Simulation summary

With DFT-HSE06, we obtain for I substituting for At (2-fold site) in a sheet of LaAt3 (1 in 24) an EA of 3.4 eV. Calculations on the lead diselenide (100) surface (I4/mcm) (film thickness 9.6 Å) with HISS+SOC yield an EA of 4.9 eV. Calculations on a sheet of WMoSSe3 (P2/m) (2 layers) with r²SCAN+D3(BJ) yield an EA of 4.2 eV. With DFT (LDA), we obtain for the (100) surface of YScInN3 (P4/nmm) (9.9 Å film) an EA of 3.6 eV. Calculations on a sheet of CuSTl (P4/nmm) (2-layer) with DFT-HSE06 yield an EA of 2.4 eV. With DFT-PBEsol, we obtain for the (110) surface of Bi2Si2O7 (C2/m) (16.7 Å film) an EA of 3.7 eV. Calculations on the Cd3Mg2S3Se2 (100) surface (Imm2) (film thickness 4.2 Å) with SG4 yield an EA of 3.4 eV. With DFT-HSE06, we obtain for the Ga3In2P2Sb3 (010) surface (Cm) (film thickness 4.2 Å) an EA of 3.5 eV. With HSEsol, we obtain for the fluorite neptunium(IV) oxide (110) surface (film thickness 9.4 Å) an EA of 1.9 eV. Calculations on the thallium gallium selenide (100) surface (I4/mcm) (film thickness 11.9 Å) with DFT-r2SCAN yield an EA of 5.0 eV. With HSE12s, we obtain for the FeH6MgRb2 (11-20) surface (P-3m1) (film thickness 11.9 Å) an EA of 1.6 eV. Calculations on the Cl3Li6N (11-20) surface (P-3m1) (film thickness 7.2 Å) with DFT-PBEsol yield an EA of 1.8 eV. Calculations on the Cd3Hg2Se2Te3 (010) surface (Cm) (film thickness 9.0 Å) with DFT-HSE06 yield an EA of 4.1 eV. Calculations on a sheet of Br6Li2U (P-31c) (1-layer slab) with r²SCAN+D3(BJ) (remark: not the ground state) yield an EA of 5.2 eV. With HSE12s, we obtain for a sheet of InS an EA of 4.3 eV. With DFT (LDA), we obtain for a sheet of BrHIY (P6_3mc) (3-layer) (remark: doubtful) an EA of 2.9 eV. With DFT-HSE06, we obtain for the F4O2Rb2Te (110) surface (C2/m) (film thickness 15.6 Å) an EA of 1.7 eV. Calculations on the Br2Cl4Cs2Te (100) surface (I4/mmm) (film thickness 3.8 Å) with DFT-HSE06 yield an EA of 3.2 eV. Calculations on a (11-20) film of KPZn (film thickness ~10 Å, plane indexed on the ordered lattice) with DFT-PBEsol yield an EA of 2.6 eV. With DFT-PBEsol, we obtain for the BrCa4IN2 (11-20) surface (R-3m) (film thickness 9.3 Å) an EA of 2.2 eV. Calculations on the Ba2InPPb (010) surface (P2_1/m) (film thickness 9.5 Å) with HSEsol (remark: doubtful: this k-mesh is coarse for a metal) yield an EA of 3.1 eV. Calculations on the F4KMoNaO2 (100) surface (P4/nmm) (film thickness 12.0 Å) with DFT (LDA) (remark: doubtful: the cells may differ in a second way, such as a distortion that only some of them made, so their differences needn't come from the stated change) yield an EA of 4.3 eV. With DFT-r2SCAN, we obtain for the Cu4S4Zr (001) surface (I-42m) (film thickness 5.3 Å) an EA of 3.9 eV. With HISS+SOC, we obtain for the CsHO (100) surface (Pnma) (film thickness 4.4 Å) an EA of 0.7 eV. Calculations on the (100) surface of Na2SrCoO4 (I-4) (11.4 Å film) with DFT-PBEsol yield an EA of 4.8 eV. With r²SCAN+rVV10, we obtain for a sheet of ilmenite-type SnTiO3 (R-3) (2 layers) an EA of 3.4 eV. With DFT-HSE06, we obtain for the CsCu5Se3 (100) surface (Pmma) (film thickness 9.9 Å) an EA of 3.5 eV. With PBEsol+D3, we obtain for a sheet of BiSb3SeTe5 (remark: doubtful) an EA of 4.4 eV. Calculations on a sheet of BaBi2F12 (P-1) (2-layer) with HSE06+D3(BJ) yield an EA of 7.3 eV. With HSEsol, we obtain for a sheet of Bi2I2SSe (Pm) (3-layer) (remark: doubtful) an EA of 4.5 eV. Calculations on the BeTe2Zn (110) surface (I-42d) (film thickness 10.3 Å) with DFT-HSE06 yield an EA of 3.2 eV. Calculations on the point defect As_C in a sheet of CoC4N2H4Cl2 (1/8 substitution) with HISS (remark: doubtful: the run may have ended in a false, metastable or unconverged electronic or spin state) yield an EA of 3.8 eV.